DFT results

* amorphous phase of Hf2Si2O5N2, reaction Hf-N + H2 → Hf-H + H-N of one molecule with one Hf-N bond, at one Hf–N bond (2.05 Å) chosen for its low-lying transition state, where the attacked Hf has 4 O and 1 N neighbors and the leaving N has 1 Si and 2 Hf, at 99° and 122° to the bond: r2SCAN+rVV10 (remark: this method missed its lab check on reaction energies; a learned potential made the glass; other bonds change too; the search is unsure in glasses with a metal; the attacked bond doesn't fully break) G(products) − G(reactants) at 25 °C with each gas at 1 bar 0.62 eV, G(products) − G(reactants) at 400 °C with each gas at 1 bar 1.14 eV, G(products) − G(reactants) at 900 °C with each gas at 1 bar 1.84 eV